Simulation summary

Li4MnTe4 (space group I-42m) by AM05 => density of states within about 0.2 eV of the Fermi level 0.412 states/eV per atom, spin polarisation near the Fermi level 99.62 %, largest spin moment on one atom 3.268 μB
Pd7In (space group I4/mmm), under an applied pressure of 5 GPa by SCAN => density of states within about 0.2 eV of the Fermi level 1.162 states/eV per atom
Mg2La2Sb2As (space group I4/mmm) by r²SCAN-L => density of states within about 0.2 eV of the Fermi level 0.410 states/eV per atom
TiCo2IrSi5 (space group P3m1) by optB88-vdW => density of states within about 0.2 eV of the Fermi level 0.558 states/eV per atom
InAu2Sb (space group P4/mmm), [100] axis strained uniaxially by -0.5% by DFT (LDA) => density of states within about 0.2 eV of the Fermi level 0.382 states/eV per atom, mean Fermi velocity 10.88 10⁵ m/s
FePt6Ni (space group P4/mmm), biaxial ε_∥ = +2%, (001) plane by DFT-r2SCAN => density of states within about 0.2 eV of the Fermi level 1.119 states/eV per atom, spin polarisation near the Fermi level -9.58 %, largest spin moment on one atom 0.769 μB
Ba2IrO6 (space group Fm-3m), biaxial ε_∥ = +1.5%, (110) plane by r²SCAN+SOC => density of states within about 0.2 eV of the Fermi level 0.623 states/eV per atom, energy relative to the unstrained cell 2.120 meV/atom, mean in-plane stress, positive in tension 1.468 GPa
CoAu2Ni2 (space group I4mm) by DFT (LDA) => density of states within about 0.2 eV of the Fermi level 1.066 states/eV per atom, spin polarisation near the Fermi level -56.24 %, largest spin moment on one atom 1.674 μB
YSc2GaC (space group P4/mmm) by DFT-HSE06 => density of states within about 0.2 eV of the Fermi level 0.092 states/eV per atom, shear modulus (Hill average) 86.67 GPa, Young's modulus (Hill average) 201.6 GPa, elastic constant C11 226.2 GPa, elastic constant C12 48.74 GPa, elastic constant C13 29.16 GPa
Ba2IrAu (space group R3m) by M06-SX (remark: doubtful: the average over energy may be far from the value at the Fermi level itself, and can even change the other way) => density of states within about 0.2 eV of the Fermi level 0.366 states/eV per atom
TaPd6Al (space group P4/mmm) by WC => density of states within about 0.2 eV of the Fermi level 0.130 states/eV per atom
Mg2Y3In (space group P-3m1) by MGGAC => density of states within about 0.2 eV of the Fermi level 0.667 states/eV per atom
Ta6PdPt (space group Pm-3), [111] axis strained uniaxially by +1.6% by HSE03 => density of states within about 0.2 eV of the Fermi level 0.834 states/eV per atom
CuPdSn6 (space group R-3), keeping the CuAuSn6 lattice by DFT-HSE06 => density of states within about 0.2 eV of the Fermi level 0.284 states/eV per atom
Fe2Co5Ni3 (space group C2/m) by DFT-r2SCAN => density of states within about 0.2 eV of the Fermi level 0.836 states/eV per atom, spin polarisation near the Fermi level -65.72 %, largest spin moment on one atom 2.852 μB
MnCo3Pt2Ni2 (space group P-4m2) by DFT-r2SCAN => density of states within about 0.2 eV of the Fermi level 0.574 states/eV per atom, spin polarisation near the Fermi level -51.36 %, largest spin moment on one atom 3.772 μB